DFT results

copper (Cu) (Fm-3m, no. 225), Mg_Cu-H_i pair, 4.01 Å pair in a 108-site cell, 1 host atom common to both first shells, H–Cu coordination number 6 / PBEsol on rescaled r²SCAN geometries (remark: not checked against measurements) / Eb (positive if bound): 0.001 eV